| crystal | symmetry | method | result |
|---|---|---|---|
| Be3CdZn3Te7 | R3m | DFT-PBEsol | hole effective mass (harmonic mean over directions) 0.380 m₀; isotropic shear modulus μ (Hill approximation) 26.26 GPa; E_Hill 67.40 GPa; stiffness matrix element C11 88.36 GPa; stiffness matrix element C12 32.34 GPa |
| Se4Sr | No. 15 | DFT-r2SCAN | hole effective mass (harmonic mean over directions) 0.891 m₀ |